* C8H9NS [P-1, triclinic]: evGW0@r2SCAN calculated minimum direct energy gap 4.778 eV
* YAgAl [P-62m]: DFT-HSE06 B0 80 GPa
* ZnGeSb [P-3m1]: vdW-DF2 formation enthalpy -0.02 eV per atom
* CSi4 [I-4m2, tetragonal]: DFT-r2SCAN mean atomic volume 15.7 A^3/atom